Within scalar-relativistic r²SCAN, an isolated pair of neutral In and Sb atoms (lowest electronic state found, classical scattering by the repulsive part of the potential, In striking Sb at rest, by laboratory energy) (remark: not checked against measurements) is found to have an elastic stopping cross section at 194 eV of 528 eV Å², an elastic stopping cross section at 583 eV of 1050 eV Å², an elastic stopping cross section at 1943 eV of 1990 eV Å² and an elastic stopping cross section at 5829 eV of 3230 eV Å².